First-principles data

Crystal	Method	Remark	Energy change on dissociative chemisorption from the free gas [eV]
one HCl molecule on free-standing graphene with a hexavacancy formed by removing one six-membered ring	r²SCAN+rVV10	r2SCAN+rVV10 missed its lab check on the few such cases measured; one such state, which may not be the lowest	-4.17
one HF molecule on free-standing trigonal-prismatic (1H) monolayer MoS<sub>2</sub> with a single-ring pore of three Mo and three S columns	RPBE-D3(0) on r²SCAN+rVV10 geometries	r2SCAN+rVV10 missed its lab check on the few such cases measured; the empty sheet may be in a higher spin state; one such state, which may not be the lowest	-1.93